Computed values

At the HSE06 on r2SCAN geometries level, an O atom (bonded to 2 Ga and 1 Zn at 1.85 to 1.94 Å) in amorphous InGaZnO4 (cooled at 3 K/ps) (defect-free, quenched sample 1) (remark: such values missed their lab check; a learned potential made the glass) shows a ¹⁷O quadrupolar coupling constant C_Q of 5.64 MHz.